Relaxed structures from a DFT study of the reaction Si-C + CH3OH → Si-OCH3 + H-C of one molecule with one Si-C bond in organosilicate glass (SiCOH) with CH2 as a quarter of its bridges (modelled as Si32C16O48H32)

They can include metastable forms, forms that only their symmetry keeps from distorting, and reference structures, such as a clean host or a free molecule. Many lattices were held, and may come from another functional. Learned potentials proposed many of the starting structures, and made any amorphous part.

A cell of the film with the gas or its products, at a minimum along the reaction's path (17 C, 36 H, 49 O and 32 Si atoms), relaxed in r2SCAN+rVV10:
134
Lattice="12.08 0.0068 0.0927 0.0092 11.5785 -0.2185 0.0942 -0.2168 11.8765" pbc="T T T"
O 9.326 9.74 -0.073
H 6.501 4.516 -0.007
O 11.389 1.415 0.083
O 8.874 7.154 0.139
O 8.538 0.632 0.238
O 2.426 2.078 0.424
H 10.354 3.983 0.432
H 1.595 9.415 0.505
C 6.705 5.437 0.551
Si 8.549 5.652 0.758
H 3.877 6.601 0.757
O 11.28 8.051 0.753
Si 1.544 3.3 1.049
Si 3.269 0.851 1.083
O 4.744 1.354 1.457
C 1.553 9.298 1.583
Si 11.413 1.466 1.707
Si 8.285 1.034 1.801
O 7.165 2.231 1.775
C 4.033 6.45 1.836
O 1.099 6.533 1.879
Si 0.306 7.972 1.871
H 2.538 8.93 1.897
O 0.348 2.688 1.951
O 2.427 4.212 2.006
Si 5.572 5.397 2.032
H 6.883 10.672 1.97
O 11.995 0.046 2.241
H 4.26 7.434 2.267
O 2.537 0.32 2.428
Si 5.675 2.3 2.43
O 5.2 3.84 2.38
Si 2.435 5.762 2.45
Si 1.28 10.891 2.441
C 9.813 1.78 2.525
C 9.138 5.796 2.537
H 9.706 6.734 2.546
H 9.642 2.863 2.552
C 7.63 11.194 2.59
H 9.864 5.015 2.796
H 8.43 10.467 2.784
O 6.375 6.018 3.334
H 10.685 8.9 3.497
H 9.915 1.46 3.572
C 11.585 8.28 3.623
Si 7.893 5.866 3.911
O 1.122 10.602 4.039
C 5.699 1.612 4.145
O 2.304 5.674 4.07
H 11.273 7.338 4.092
H 4.838 10.224 4.197
Si 6.778 0.097 4.411
H 4.676 1.394 4.48
O 8.035 4.424 4.704
O 2.095 8.234 4.653
Si 0.712 9.143 4.66
H 6.251 9.301 4.658
H 6.066 2.414 4.8
H 7.932 8.197 4.767
C 5.74 10.257 4.831
C 8.177 7.211 5.178
Si 2.203 6.725 5.265
H 9.264 7.235 5.37
O 7.988 0.395 5.516
O 0.868 6.502 6.168
O 3.496 6.542 6.199
H 0.544 1.856 6.3
Si 8.335 4.144 6.267
C 0.113 9.265 6.402
H 0.811 3.593 6.495
O 9.947 4.036 6.518
H 11.168 9.664 6.518
Si 5.092 10.262 6.552
O 7.667 2.73 6.7
Si 8.357 1.263 6.824
O 4.063 9.027 6.802
Si 7.462 6.913 6.879
H 0.754 9.972 6.949
O 4.276 0.075 7.045
O 9.962 1.48 7.009
C 0.429 2.694 6.998
O 5.867 7.147 7.022
O 7.677 5.313 7.15
Si 4.324 7.482 7.21
Si 0.232 7.598 7.209
Si 10.702 2.894 7.422
O 10.874 7.001 7.692
O 6.224 10.142 7.74
H 8.536 8.908 7.777
O 7.85 0.572 8.176
C 8.286 7.924 8.189
O 2.918 1.862 8.353
Si 3.866 0.57 8.545
Si 1.408 2.441 8.544
O 1.218 7.732 8.486
O 3.803 7.221 8.726
H 4.353 4.139 8.846
Si 6.802 11.253 8.795
Si 9.762 7.109 8.872
O 10.385 3.236 9.001
H 7.555 8.095 8.989
O 3.005 10.952 9.015
H 10.619 10.384 9.077
H 9.957 0.434 9.242
O 1.654 3.911 9.182
H 5.809 1.823 9.416
O 9.302 5.63 9.355
O 0.595 1.438 9.532
Si 2.413 7.474 9.532
C 5.412 0.809 9.551
H 5.928 3.936 9.679
C 10.387 11.258 9.7
C 4.923 4.374 9.752
H 5.03 5.456 9.825
Si 10.235 4.496 10.043
O 7.644 10.523 9.984
O 10.484 7.909 10.101
O 11.679 5.253 10.182
Si 1.136 4.853 10.382
Si 2.491 10.404 10.439
O 2.044 6.198 10.463
O 2.616 8.789 10.457
Si 11.918 0.403 10.616
H 5.2 0.683 10.619
O 0.941 10.812 10.675
H 4.018 3.007 10.851
O 4.237 3.946 10.934
Si 9.014 10.802 10.865
O 3.42 11.03 11.625
H 8.92 3.191 11.656
O 1.085 3.997 11.736
C 9.578 4.069 11.71
Si 10.086 8.043 11.67
H 6.484 6.042 11.769

A cell of the film with the gas or its products, at a minimum along the reaction's path (17 C, 36 H, 49 O and 32 Si atoms), relaxed in r2SCAN+rVV10:
134
Lattice="12.08 0.0068 0.0927 0.0092 11.5785 -0.2185 0.0942 -0.2168 11.8765" pbc="T T T"
H 6.428 4.49 0.023
O 9.299 9.729 -0.048
O 11.388 1.381 0.15
O 8.795 7.148 0.134
O 8.516 0.625 0.277
O 2.358 2.061 0.475
H 10.314 3.991 0.453
H 1.26 9.56 0.488
C 6.644 5.414 0.572
Si 8.491 5.644 0.762
H 3.86 6.636 0.817
O 11.197 7.997 0.815
Si 3.239 0.851 1.106
Si 1.5 3.293 1.092
O 4.708 1.363 1.485
C 1.446 9.333 1.535
H 2.478 8.971 1.616
Si 8.252 1.029 1.838
Si 11.384 1.47 1.773
O 7.132 2.225 1.814
O 1.08 6.548 1.923
C 4.008 6.456 1.894
Si 0.259 7.971 1.904
O 0.299 2.713 2.008
O 2.407 4.22 2.013
H 6.853 10.664 1.992
Si 5.543 5.393 2.077
H 4.234 7.431 2.348
O 11.97 0.071 2.351
O 5.169 3.838 2.43
O 2.529 0.297 2.457
Si 5.64 2.294 2.466
Si 2.408 5.761 2.49
C 9.104 5.804 2.533
H 9.664 6.748 2.528
Si 1.264 10.888 2.487
C 9.773 1.785 2.567
H 9.597 2.867 2.582
C 7.596 11.183 2.619
H 9.843 5.031 2.783
H 8.398 10.456 2.811
O 6.359 6.017 3.366
H 9.868 1.476 3.618
H 10.681 8.914 3.564
C 11.574 8.28 3.67
Si 7.883 5.868 3.926
O 2.274 5.641 4.108
H 11.255 7.338 4.136
O 1.152 10.575 4.082
C 5.66 1.593 4.178
H 4.799 10.201 4.231
Si 6.739 0.075 4.44
H 4.636 1.374 4.509
O 8.041 4.423 4.71
O 2.098 8.201 4.679
Si 0.725 9.122 4.699
H 6.217 9.274 4.67
H 6.027 2.39 4.839
H 7.924 8.199 4.78
C 5.707 10.228 4.857
C 8.17 7.214 5.192
Si 2.202 6.698 5.302
H 9.258 7.24 5.382
O 7.95 0.374 5.544
O 0.878 6.487 6.223
O 3.506 6.514 6.221
Si 8.334 4.137 6.273
H 0.565 1.911 6.353
C 0.14 9.255 6.444
O 9.943 4.024 6.536
H 0.774 3.645 6.596
H 11.202 9.67 6.566
Si 5.078 10.234 6.586
O 7.661 2.725 6.7
Si 8.339 1.252 6.84
Si 7.461 6.912 6.894
O 4.052 9 6.867
O 9.949 1.462 7.006
O 5.867 7.138 7.049
H 0.797 9.952 6.984
O 4.26 0.045 7.07
C 0.412 2.725 7.074
O 7.681 5.311 7.153
Si 4.319 7.45 7.251
Si 0.238 7.59 7.254
Si 10.674 2.875 7.449
O 10.872 7.004 7.723
H 8.538 8.906 7.795
O 6.229 10.133 7.757
O 7.839 0.579 8.204
H 5.338 4.079 8.215
C 8.283 7.923 8.207
O 2.891 1.826 8.342
O 1.211 7.717 8.541
Si 3.855 0.549 8.571
Si 1.408 2.428 8.601
O 3.789 7.152 8.762
Si 6.788 11.254 8.816
Si 9.752 7.102 8.896
O 10.303 3.193 9.022
H 7.549 8.097 9.002
O 2.988 10.933 9.04
H 10.599 10.4 9.106
C 5.587 4.389 9.238
H 9.941 0.453 9.296
O 1.745 3.879 9.28
H 5.699 5.479 9.261
O 9.283 5.619 9.362
H 5.749 1.817 9.493
H 6.553 3.945 9.502
C 5.393 0.785 9.579
O 0.581 1.452 9.601
Si 2.413 7.449 9.578
H 3.748 3.932 9.742
C 10.371 11.266 9.742
Si 10.192 4.467 10.048
O 7.631 10.521 10.008
O 11.662 5.186 10.137
O 10.47 7.88 10.142
O 4.611 3.945 10.182
Si 1.105 4.836 10.42
O 2.012 6.181 10.517
O 2.631 8.768 10.493
Si 2.485 10.384 10.467
H 5.157 0.638 10.638
Si 11.908 0.393 10.666
O 0.928 10.786 10.687
Si 8.992 10.8 10.897
H 8.889 3.181 11.672
C 9.539 4.066 11.723
Si 10.032 8.022 11.701
O 3.399 11.025 11.653
O 1.035 3.997 11.781
H 6.412 6.013 11.787

A cell of the film with the gas or its products, at a minimum along the reaction's path (17 C, 36 H, 49 O and 32 Si atoms), relaxed in r2SCAN+rVV10:
134
Lattice="12.08 0.0068 0.0927 0.0092 11.5785 -0.2185 0.0942 -0.2168 11.8765" pbc="T T T"
O 8.781 6.975 0.13
O 8.62 0.614 0.184
H 11.089 4.29 0.16
H 7.506 3.513 0.253
C 7.32 4.579 0.368
H 0.982 9.815 0.402
O 2.606 2.229 0.514
Si 8.925 5.414 0.69
O 4.887 5.729 0.662
O 11.045 8.141 0.723
Si 3.316 0.855 1.015
Si 1.652 3.466 0.965
H 2.311 9.054 1.268
O 4.856 1.141 1.355
C 1.307 9.466 1.386
H 3.863 7.466 1.508
Si 5.983 4.929 1.565
Si 11.521 1.587 1.658
Si 8.425 0.922 1.777
O 7.24 2.029 1.838
O 0.417 2.865 1.827
O 2.441 4.568 1.821
O 0.811 6.671 1.827
Si 0.093 8.142 1.808
H 7.138 10.493 1.833
O 5.272 3.616 2.238
H 9.589 2.908 2.339
O 2.615 0.302 2.37
O 12.068 0.255 2.396
C 9.888 1.857 2.417
Si 5.725 2.067 2.389
Si 1.312 10.958 2.447
C 9.373 5.664 2.495
Si 2.142 6.003 2.514
H 9.875 6.637 2.505
C 3.544 7.2 2.514
C 7.815 11.03 2.515
O 6.545 5.834 2.822
H 8.617 10.324 2.768
H 10.112 4.945 2.872
H 4.413 6.782 3.031
H 3.25 8.099 3.056
H 10.02 1.656 3.49
H 10.589 9.22 3.466
C 11.426 8.514 3.577
Si 7.942 5.723 3.685
H 11.021 7.6 4.031
H 4.937 10.036 4.045
O 1.224 10.608 4.037
C 5.719 1.369 4.087
O 1.76 5.621 4.066
Si 6.88 11.469 4.078
H 4.712 1.086 4.415
O 7.977 4.286 4.502
H 7.881 8.043 4.627
H 6.312 9.089 4.55
O 1.867 8.181 4.728
Si 0.603 9.225 4.661
C 5.827 10.06 4.696
H 6.055 2.165 4.764
C 8.088 7.042 5.019
H 9.172 7.054 5.243
Si 1.933 6.653 5.28
O 8.078 0.189 5.398
O 3.341 6.412 6.019
H 0.627 1.936 6.131
Si 8.322 3.989 6.057
O 9.938 3.915 6.299
O 0.714 6.508 6.328
H 0.787 3.663 6.444
Si 5.13 10.117 6.396
O 7.696 2.555 6.473
C 12.078 9.373 6.492
H 11.059 9.776 6.534
O 4.105 8.876 6.596
Si 8.425 1.115 6.666
Si 7.357 6.706 6.719
O 4.286 -0.082 6.837
O 10.023 1.368 6.842
O 5.747 6.85 6.809
C 0.44 2.717 6.88
H 0.655 10.065 6.936
O 7.665 5.124 6.984
Si 4.238 7.321 7.006
Si 10.706 2.812 7.245
Si 0.102 7.711 7.252
O 6.221 10.067 7.63
O 10.71 7.158 7.654
H 8.259 8.737 7.736
O 7.912 0.461 8.031
O 2.853 1.668 8.053
C 8.061 7.725 8.105
Si 3.874 0.459 8.321
Si 1.444 2.377 8.396
O 3.695 7.16 8.527
O 1.102 7.893 8.52
Si 6.791 11.228 8.642
O 10.33 3.135 8.814
Si 9.594 7.046 8.817
H 7.273 7.82 8.863
O 3.093 10.839 8.876
H 10.609 10.38 9.008
H 5.781 1.84 9.052
O 1.914 3.789 9.066
H 9.915 0.412 9.226
C 5.41 0.834 9.289
O 9.32 5.512 9.272
O 0.583 1.445 9.427
Si 2.385 7.503 9.422
O 11.841 5.143 9.693
C 10.369 11.229 9.664
Si 10.382 4.419 9.828
O 7.582 10.566 9.9
Si 1.242 4.794 10.132
O 10.268 7.845 10.069
O 2.041 6.188 10.296
Si 2.521 10.366 10.306
H 5.19 0.814 10.364
O 2.704 8.757 10.403
O 0.949 10.737 10.427
Si 11.941 0.375 10.517
H 4.912 5.442 10.466
Si 8.953 10.769 10.788
H 5.014 3.839 11.246
H 7.107 4.745 11.263
H 3.516 4.771 11.328
C 4.596 4.851 11.332
O 1.185 4.003 11.532
O 3.34 11.104 11.496
C 10.176 4.074 11.617
Si 9.858 7.984 11.629
O 9.145 9.436 11.718
H 9.767 3.069 11.77
O 11.656 1.12 11.928

A cell of the film after the reaction (17 C, 36 H, 49 O and 32 Si atoms), relaxed in r2SCAN+rVV10:
134
Lattice="12.08 0.0068 0.0927 0.0092 11.5785 -0.2185 0.0942 -0.2168 11.8765" pbc="T T T"
H 6.109 7.22 -0.087
O 8.77 7.005 0.108
O 8.625 0.645 0.172
H 7.427 3.563 0.197
H 11.055 4.271 0.214
C 7.259 4.637 0.291
H 1.008 9.787 0.42
O 2.674 2.231 0.56
Si 8.885 5.432 0.651
O 4.784 5.764 0.67
O 11.049 8.113 0.752
Si 1.714 3.464 1.006
Si 3.339 0.837 1.056
H 2.313 9.041 1.335
O 4.885 1.078 1.416
C 1.305 9.453 1.418
Si 5.919 4.944 1.5
H 3.848 7.547 1.635
Si 11.546 1.597 1.664
Si 8.438 0.986 1.76
O 7.25 2.096 1.805
O 0.47 2.847 1.847
Si 0.098 8.124 1.839
O 2.467 4.559 1.898
O 0.838 6.664 1.853
H 7.158 10.559 1.862
O 5.206 3.616 2.127
H 9.635 2.966 2.288
O 12.051 0.247 2.405
O 2.603 0.291 2.396
C 9.907 1.911 2.393
Si 5.735 2.102 2.37
C 9.329 5.671 2.459
H 9.813 6.654 2.47
Si 1.295 10.953 2.467
C 7.842 11.109 2.526
Si 2.155 5.997 2.567
C 3.552 7.205 2.623
H 10.087 4.966 2.822
O 6.517 5.766 2.811
H 8.652 10.413 2.777
H 4.432 6.771 3.105
H 3.253 8.073 3.211
H 10.014 1.732 3.473
H 10.574 9.165 3.508
C 11.429 8.48 3.614
Si 7.917 5.704 3.668
H 4.94 10.171 4.045
C 5.789 1.485 4.101
O 1.746 5.625 4.116
H 11.048 7.552 4.062
O 1.2 10.599 4.056
Si 6.909 -0.019 4.31
H 4.794 1.246 4.494
O 8.01 4.286 4.514
H 6.31 9.185 4.488
H 7.78 8.034 4.573
H 6.184 2.302 4.718
Si 0.595 9.217 4.698
C 5.842 10.156 4.68
O 1.864 8.184 4.782
C 8.05 7.054 4.979
H 9.14 7.124 5.157
Si 1.95 6.655 5.326
O 8.115 0.239 5.424
O 3.379 6.422 6.027
Si 8.385 4.011 6.067
H 0.666 1.87 6.152
O 10.003 3.923 6.286
H 0.885 3.602 6.406
O 0.76 6.503 6.402
Si 5.169 10.151 6.389
O 7.75 2.594 6.522
C 12.111 9.376 6.543
O 4.172 8.885 6.557
H 11.1 9.791 6.625
Si 8.467 1.148 6.704
Si 7.391 6.727 6.71
O 5.78 6.831 6.842
O 4.305 -0.067 6.87
O 10.065 1.389 6.89
C 0.503 2.684 6.871
O 7.753 5.161 6.989
Si 4.279 7.339 7.004
H 0.72 10.064 6.953
Si 10.774 2.834 7.246
Si 0.14 7.715 7.307
O 6.267 10.085 7.617
O 10.738 7.171 7.675
H 8.323 8.764 7.715
O 7.946 0.484 8.062
O 2.904 1.684 8.114
C 8.098 7.758 8.088
Si 3.905 0.457 8.364
Si 1.475 2.373 8.412
O 3.728 7.22 8.523
O 1.116 7.876 8.596
Si 6.829 11.227 8.656
O 10.445 3.203 8.813
Si 9.616 7.075 8.829
H 7.3 7.879 8.831
O 3.112 10.831 8.902
H 10.636 10.382 9.027
H 5.803 1.825 9.136
O 1.897 3.8 9.07
H 9.947 0.417 9.237
C 5.442 0.807 9.337
O 9.368 5.542 9.296
O 0.614 1.431 9.432
Si 2.433 7.5 9.455
C 10.397 11.235 9.678
O 11.898 5.219 9.806
Si 10.447 4.465 9.853
O 7.621 10.543 9.905
O 10.277 7.892 10.079
Si 1.31 4.804 10.184
O 2.18 6.159 10.326
Si 2.541 10.364 10.335
H 5.222 0.751 10.409
O 2.731 8.755 10.443
Si 11.969 0.376 10.53
O 0.969 10.733 10.456
H 5.226 6.118 10.58
Si 8.982 10.782 10.802
H 7.045 4.779 11.178
O 3.359 11.097 11.528
O 1.259 3.998 11.57
C 10.162 4.079 11.621
C 5.223 6.549 11.589
H 4.464 7.336 11.621
Si 9.876 8.004 11.643
H 9.725 3.08 11.736
O 9.188 9.468 11.76
O 11.684 1.132 11.934

A cell of the film after the gas was taken out (16 C, 32 H, 48 O and 32 Si atoms), relaxed in r2SCAN+rVV10:
128
Lattice="12.08 0.0068 0.0927 0.0092 11.5785 -0.2185 0.0942 -0.2168 11.8765" pbc="T T T"
O 9.312 9.739 -0.07
O 11.415 1.391 0.112
O 8.827 7.154 0.105
O 8.547 0.639 0.254
H 10.288 3.958 0.417
O 2.403 2.054 0.457
C 6.649 5.454 0.531
H 1.354 9.513 0.461
Si 8.507 5.652 0.726
H 3.876 6.698 0.822
O 11.226 8.016 0.781
Si 3.277 0.84 1.09
Si 1.534 3.289 1.058
O 4.746 1.362 1.462
C 1.488 9.316 1.522
Si 11.416 1.469 1.736
H 2.511 8.946 1.657
Si 8.283 1.036 1.817
O 7.167 2.237 1.794
O 1.091 6.537 1.894
C 4.022 6.471 1.89
Si 0.28 7.967 1.876
O 0.331 2.713 1.973
O 2.437 4.222 1.979
Si 5.561 5.406 2.05
H 6.863 10.685 1.965
O 12.011 0.069 2.3
O 2.568 0.283 2.439
Si 5.673 2.301 2.442
O 5.195 3.844 2.379
H 4.248 7.427 2.381
C 9.811 1.777 2.546
Si 2.421 5.759 2.466
C 9.12 5.796 2.497
H 9.691 6.733 2.496
Si 1.294 10.88 2.454
H 9.639 2.859 2.581
C 7.614 11.193 2.592
H 9.85 5.013 2.74
H 8.407 10.456 2.78
O 6.382 6.022 3.334
H 10.694 8.907 3.532
H 9.915 1.451 3.591
C 11.588 8.276 3.64
Si 7.906 5.869 3.897
O 1.165 10.57 4.048
O 2.288 5.633 4.084
H 11.271 7.333 4.105
C 5.688 1.608 4.156
H 4.831 10.209 4.213
Si 6.766 0.088 4.418
H 4.663 1.389 4.485
O 2.112 8.196 4.643
O 8.055 4.426 4.684
H 7.951 8.2 4.746
Si 0.74 9.118 4.667
H 6.251 9.29 4.663
H 6.054 2.404 4.819
C 5.736 10.243 4.843
C 8.196 7.215 5.159
Si 2.221 6.696 5.274
H 9.283 7.241 5.349
O 7.985 0.388 5.512
Si 8.353 4.144 6.248
O 0.896 6.485 6.192
O 3.526 6.523 6.191
H 0.565 1.867 6.31
C 0.164 9.253 6.416
H 0.817 3.604 6.514
O 9.964 4.033 6.497
H 11.226 9.668 6.543
Si 5.092 10.247 6.569
O 7.683 2.732 6.678
Si 8.367 1.262 6.813
O 4.071 9.006 6.839
Si 7.484 6.918 6.862
H 0.823 9.952 6.95
O 4.273 0.06 7.043
O 9.973 1.477 6.99
C 0.436 2.703 7.011
O 5.891 7.149 7.009
O 7.704 5.319 7.128
Si 4.344 7.455 7.221
Si 0.264 7.588 7.227
Si 10.708 2.892 7.41
O 10.896 7.008 7.699
H 8.564 8.919 7.748
O 6.229 10.152 7.755
O 7.867 0.577 8.17
C 8.307 7.94 8.168
O 2.907 1.846 8.327
Si 3.874 0.576 8.541
O 1.241 7.709 8.511
Si 1.416 2.442 8.554
O 3.824 7.156 8.735
Si 6.807 11.278 8.795
Si 9.773 7.12 8.866
O 10.369 3.235 8.985
H 7.571 8.121 8.96
O 3.037 10.948 9.024
H 10.62 10.394 9.086
O 1.677 3.911 9.198
H 9.971 0.449 9.263
O 9.303 5.64 9.338
H 5.8 1.869 9.379
C 5.423 0.848 9.531
Si 2.445 7.447 9.547
O 0.598 1.452 9.554
C 10.396 11.265 9.716
Si 10.217 4.493 10.026
O 7.644 10.549 9.991
O 10.484 7.909 10.108
O 11.667 5.238 10.184
Si 1.122 4.846 10.384
Si 2.519 10.389 10.441
O 2.051 6.179 10.49
O 2.655 8.773 10.457
Si 11.937 0.398 10.631
H 5.201 0.747 10.599
O 0.964 10.8 10.661
Si 9.014 10.812 10.874
H 8.861 3.194 11.605
O 3.436 11.018 11.634
O 1.091 3.981 11.733
C 9.529 4.063 11.681
Si 10.057 8.036 11.67
H 6.532 4.336 11.817
H 6.437 6.088 11.781

A cell of the film with the gas or its products, at a minimum along the reaction's path (17 C, 36 H, 49 O and 32 Si atoms), relaxed in r2SCAN+rVV10:
134
Lattice="12.08 0.0068 0.0927 0.0092 11.5785 -0.2185 0.0942 -0.2168 11.8765" pbc="T T T"
O 8.838 7.145 -0.008
O 8.516 0.63 0.16
O 2.397 2.028 0.302
H 10.267 3.945 0.259
H 1.282 9.537 0.333
C 6.637 5.476 0.382
Si 8.496 5.643 0.595
H 3.838 6.708 0.697
O 11.212 8.028 0.708
Si 3.298 0.819 0.907
Si 1.523 3.251 0.922
O 4.779 1.354 1.221
H 2.528 8.923 1.422
C 1.503 9.308 1.374
Si 8.278 1.031 1.727
Si 11.439 1.413 1.654
O 7.178 2.249 1.711
O 2.429 4.214 1.805
O 1.076 6.527 1.798
C 4.001 6.468 1.759
Si 0.292 7.976 1.788
O 0.344 2.672 1.864
Si 5.536 5.403 1.891
H 6.897 10.642 1.885
O 12.066 0.043 2.248
O 5.162 3.835 2.173
O 2.633 0.271 2.278
Si 5.643 2.296 2.258
Si 2.409 5.736 2.341
H 4.224 7.417 2.264
Si 1.373 10.86 2.339
C 9.826 1.735 2.449
C 9.088 5.735 2.38
H 9.691 6.653 2.409
H 9.68 2.821 2.494
C 7.597 11.208 2.52
H 9.792 4.926 2.611
H 8.411 10.516 2.787
O 6.347 5.975 3.2
H 9.91 1.391 3.489
H 10.77 8.969 3.467
C 11.643 8.314 3.568
Si 7.864 5.818 3.775
O 1.357 10.544 3.93
C 5.53 1.589 3.961
O 2.305 5.546 3.96
H 11.318 7.373 4.033
H 4.82 10.134 4.1
H 4.49 1.317 4.184
Si 6.663 0.13 4.29
O 2.169 8.106 4.444
H 7.951 8.153 4.545
O 7.991 4.395 4.603
Si 0.856 9.124 4.564
H 6.293 9.31 4.56
H 5.802 2.383 4.671
C 5.72 10.23 4.733
O 10.487 10.821 4.914
C 8.177 7.187 5.006
Si 2.24 6.633 5.133
H 9.269 7.19 5.164
O 7.809 0.576 5.402
H 10.488 0.149 5.481
H 8.668 9.996 5.533
H 10.122 9.021 5.819
C 9.723 10.035 5.82
O 0.911 6.452 6.062
O 3.531 6.48 6.08
H 0.518 1.793 6.199
Si 8.316 4.183 6.173
H 0.8 3.527 6.365
O 9.936 4.049 6.374
C 0.604 9.25 6.389
Si 5.068 10.224 6.453
Si 8.251 1.339 6.74
O 7.617 2.825 6.715
Si 7.489 6.965 6.73
O 4.04 8.985 6.726
O 9.884 1.502 6.845
H 1.581 9.607 6.754
H 11.939 9.988 6.792
H 9.788 10.428 6.842
O 4.248 0.038 6.914
C 0.393 2.646 6.88
O 5.895 7.193 6.852
O 7.707 5.38 7.038
Si 4.342 7.433 7.096
Si 0.363 7.576 7.125
Si 10.673 2.9 7.279
O 10.91 7.193 7.529
O 6.201 10.142 7.647
H 8.461 8.985 7.74
O 7.821 0.58 8.078
C 8.289 7.96 8.073
O 2.854 1.794 8.197
Si 3.831 0.536 8.412
Si 1.37 2.398 8.433
O 1.241 7.495 8.476
O 3.862 7.115 8.621
Si 9.806 7.187 8.727
Si 6.761 11.267 8.698
O 10.376 3.252 8.855
H 7.546 8.022 8.88
O 3.01 10.883 8.873
H 10.578 10.353 9.006
O 1.648 3.869 9.062
H 9.949 0.421 9.151
H 5.737 1.853 9.244
O 9.376 5.681 9.153
C 5.368 0.832 9.414
O 0.556 1.416 9.444
Si 2.491 7.351 9.468
C 10.362 11.241 9.615
Si 10.242 4.528 9.884
O 7.604 10.548 9.896
O 10.499 7.932 10.009
O 11.698 5.258 10.061
Si 1.136 4.804 10.27
O 2.661 8.712 10.335
Si 2.504 10.327 10.296
O 2.146 6.078 10.428
Si 11.92 0.347 10.524
H 5.147 0.749 10.483
O 0.945 10.734 10.508
Si 8.977 10.803 10.779
H 8.849 3.213 11.409
C 9.52 4.077 11.52
O 3.429 10.985 11.465
O 1.033 3.91 11.595
H 6.508 4.377 11.644
Si 10.06 8.039 11.573
H 6.443 6.13 11.652
O 9.381 9.514 11.706
O 11.52 1.088 11.907

A cell of the film after the reaction (17 C, 36 H, 49 O and 32 Si atoms), relaxed in r2SCAN+rVV10:
134
Lattice="12.08 0.0068 0.0927 0.0092 11.5785 -0.2185 0.0942 -0.2168 11.8765" pbc="T T T"
H 6.484 6.617 -0.063
O 8.512 0.665 0.133
O 9.096 7.164 0.197
O 2.636 2.213 0.319
O 11.495 8.301 0.296
H 10.284 3.912 0.373
C 6.721 5.633 0.371
H 3.818 6.48 0.486
H 2.383 9.179 0.478
Si 8.575 5.668 0.684
Si 3.437 0.879 0.782
Si 1.622 3.293 1.001
O 4.969 1.269 1.105
O 0.147 11.496 1.349
Si 11.512 1.372 1.445
C 1.865 9.233 1.433
O 1.061 6.562 1.472
Si 0.422 8.074 1.47
C 3.992 6.411 1.572
Si 8.353 1.001 1.72
O 7.322 2.281 1.763
O 0.454 2.539 1.822
Si 5.535 5.374 1.796
H 6.822 10.723 1.815
H 4.272 7.425 1.89
O 5.19 3.78 1.962
O 2.749 0.343 2.144
O 2.314 4.276 2.063
Si 1.489 10.916 2.051
Si 5.744 2.272 2.174
Si 2.348 5.885 2.24
H 2.573 8.84 2.179
C 9.977 1.53 2.435
C 9.05 5.615 2.493
C 7.586 11.185 2.461
H 9.769 6.433 2.625
H 9.876 2.587 2.712
H 9.612 4.697 2.705
H 8.334 10.405 2.659
H 10.602 8.91 2.87
C 11.558 8.432 3.129
O 6.26 5.897 3.175
H 10.153 0.995 3.381
O 1.161 10.822 3.627
H 11.319 7.504 3.666
Si 7.755 5.737 3.811
O 2.1 6.201 3.809
C 5.6 1.605 3.897
H 4.561 1.344 4.136
H 4.856 10.174 4.073
Si 0.395 9.524 4.22
Si 6.72 0.132 4.261
H 5.879 2.418 4.583
H 7.874 8.076 4.612
H 6.305 9.338 4.592
O 7.827 4.323 4.657
C 5.738 10.268 4.729
O 1.664 8.655 4.797
H 9.398 9.883 4.772
Si 1.881 7.076 5.125
C 8.051 7.09 5.054
O 7.93 0.513 5.337
H 9.134 7.04 5.259
O 11.375 10.241 5.275
C 10.089 9.754 5.611
O 0.524 6.71 5.934
H 10.111 8.701 5.903
H 0.491 2.099 6.081
O 3.148 6.776 6.067
Si 8.159 4.119 6.228
H 0.69 3.827 6.408
Si 5.044 10.308 6.433
O 9.777 4.097 6.452
H 9.715 10.34 6.457
Si 8.312 1.276 6.707
O 7.544 2.706 6.717
Si 7.261 6.862 6.727
O 5.663 7.116 6.693
O 3.98 9.112 6.713
C 0.351 2.877 6.844
O 4.275 0.156 6.853
O 9.907 1.553 6.893
Si 4.166 7.541 7.048
O 7.463 5.281 7.09
Si 10.624 2.982 7.31
Si 0.119 7.464 7.334
H 1.37 9.563 7.347
H 11.764 10.007 7.257
O 10.683 6.939 7.595
C 0.345 9.272 7.609
H 8.26 8.861 7.731
O 6.13 10.155 7.659
O 7.866 0.459 8.006
O 2.846 1.925 8.114
C 8.043 7.847 8.08
Si 3.824 0.662 8.34
Si 1.351 2.519 8.361
O 1.18 6.949 8.449
O 3.793 7.193 8.596
H 0.252 9.341 8.698
Si 6.741 11.287 8.669
Si 9.557 7.084 8.753
H 10.425 10.538 8.833
O 2.982 11.011 8.781
O 10.374 3.302 8.906
H 7.308 7.955 8.889
H 5.795 1.93 9.064
O 1.61 3.925 9.13
H 9.823 0.592 9.218
C 5.389 0.94 9.32
O 0.52 1.446 9.255
O 9.212 5.621 9.353
Si 2.403 7.302 9.44
C 10.279 11.34 9.562
O 10.29 7.985 9.893
O 7.547 10.575 9.9
Si 10.216 4.515 9.999
O 2.43 8.785 10.13
O 11.657 5.275 10.208
Si 2.424 10.421 10.168
Si 11.863 0.455 10.391
H 5.199 0.954 10.398
Si 1.127 4.853 10.356
O 0.899 10.877 10.449
O 2.176 6.112 10.538
Si 8.945 10.838 10.746
O 3.401 11.055 11.327
H 6.589 4.687 11.457
Si 10.119 8.124 11.496
H 8.832 3.213 11.561
C 9.538 4.051 11.641
O 11.47 1.32 11.712
O 1.124 3.963 11.688
O 9.36 9.555 11.681
